Computed values

Task: estimate the DFT-HSE06 result for the (100) HgP<sub>2</sub> surface (space group Pna2<sub>1</sub>, #33) (19.6 Å slab).
Answer: theoretical E<sub>g</sub> 1.9 eV

Q: What does DFT-HSE06 give for the (010) Au<sub>5</sub>CoIn<sub>4</sub> surface (space group Cm, #8) (4.4 Å slab)?
A: The theoretical E<sub>g</sub> is 0.0 eV.

Task: estimate the SCAN+rVV10 result for the (10-10) surface of Sr2CdO3 (space group P-3m1) (9.2 Å film).
Answer: theoretical E<sub>g</sub> 1.9 eV

Q: What does BLYP give for the (001) pseudobrookite-type O<sub>5</sub>Sc<sub>2</sub>Ti surface (20.0 Å slab)?
A: The theoretical E<sub>g</sub> is 3.2 eV.

Task: estimate the DFT (LDA) result for ZnGeWO6 (space group P-31c).
Answer: theoretical E<sub>g</sub> 2.3 eV

Q: What does DFT-HSE06 give for BaGa<sub>2</sub>Ni (space group R-3m, #166)?
A: The theoretical E<sub>g</sub> is 0.0 eV.

In the lab, bulk AlAu2 (phase not stated) shows a band gap of 0 eV (metallic, no gap).
Task: estimate the DFT-HSE06 result for the (010) AlAu<sub>2</sub> surface (space group Cmc2<sub>1</sub>, #36) (17.7 Å slab).
Answer: theoretical E<sub>g</sub> 0.0 eV

Q: What does GAM give for PtSi<sub>2</sub> (space group Pnnm, #58)?
A: The theoretical E<sub>g</sub> is 0.0 eV.